Computed values

strained cells' stresses (r2SCAN+rVV10) predicts that Ba2 Cd1 Hg1 Te4 (P21/m, monoclinic) (temperature: 300, bands: hse06, carriers: electrons, doping: 19) has a P-wave modulus M as provided to AMSET of 48 GPa.